First-principles data

Formula; Space group; System; Method; Remark; Net magnetic moment [μB/atom]
AlNa2O4V; P2/m, No. 10; -; hybrid DFT (HSE06); not the ground state; 0.00
C8Cr3Hf2Ta3; P2/m, No. 10; uniaxially strained by +3% along [001]; DFT (r2SCAN); doubtful; 0.01
CuFeGe; Cmcm, No. 63; -; DFT (r2SCAN); -; 0.00
Co2Ge2PdPt; Amm2, No. 38; -; DFT (PBEsol); -; 0.00
iron monoaluminide (FeAl); Pm-3m, No. 221; -; MN15-L; -; 1.10
As2CeCo; P4/nmm, No. 129; -; PBEsol+SOC; -; 0.13
Cu2Fe2O5Se2Sr3; I4/mmm, No. 139; -; hybrid DFT (HSE06); -; 0.71
Au2CoFe4Pd; I4/mmm, No. 139; with the lattice vectors of Fe4CoPdNi2; DFT (r2SCAN); -; 1.64